## WSSe, sheet
LDA results
calculated band gap: 1.7 eV

## Mo2Si3Zr3 (space group P63/mcm, hexagonal)
RPBE results
calculated band gap: 0.0 eV

## MoS2Se6W3 (space group P3m1, trigonal), +2.4% [11-20] uniaxial strain, lateral dimensions fixed
HSE06@PBE results
calculated band gap: 1.1 eV

## BiGe2Sb3Se8 (space group Pm, monoclinic)
HSE06 results
calculated band gap: 0.0 eV

## O5SnW (space group Pmn21, orthorhombic), -3.6% [001] uniaxial strain, lateral dimensions fixed
PBEsol results
calculated band gap: 0.7 eV

## CNTaW (space group Cm, monoclinic)
rev-vdW-DF2 results
calculated band gap: 0.0 eV

## AlMg2O6V (space group Cc, monoclinic)
r2SCAN+rVV10 results
calculated band gap: 3.3 eV

## Mo2SeTe7W2 (space group Pm, monoclinic), +2% biaxial strain in (001), no Poisson relaxation
optB88-vdW results
calculated band gap: 0.0 eV

## Au2CdLi4Sn (space group R3m, rhombohedral)
revPBE results
calculated band gap: 0.0 eV

## Ba2SrTi3O9 (space group P4/mmm)
PBE0 results
calculated band gap: 3.9 eV

## C2In2Mn3Re3 (space group P4mm, tetragonal), (110) plane strained biaxially by +1%
LDA results
remark: not the ground state
calculated band gap: 0.0 eV

## CdCuGa (space group Pmmm, orthorhombic), (001) plane strained biaxially by -2.25%
PBE results
calculated band gap: 0.0 eV